CsLiSnBr$_{5}$Cl (P1, No. 1) was studied in r²SCAN+D3(BJ), where its energy of mixing ΔE$_{mix}$ (reference states: CsLiSnCl$_{6}$ and CsLiSnBr$_{6}$, both in space group P312) equals -0.996 meV atom⁻¹.